Simulation summary

r²SCAN predicts that rhombohedral K₃Fe₂O₈ (space group R-3m) has a volume of 15.3 Å³/atom.
r2SCAN+U gives monoclinic KCoSnO₄ (space group P2/m) a volume of 14.1 Å³/atom.
r²SCAN gives orthorhombic TiCrP (space group Pnma) (ISPIN = 1) a density of 5.67 g/cm³, a cohesive energy of 4.73 eV/atom and a states at Fermi level of 0.92 per eV per atom.
r²SCAN gives rhombohedral CsLi₂Bi (space group R-3m) a net magnetic moment of 0.00 μB/atom.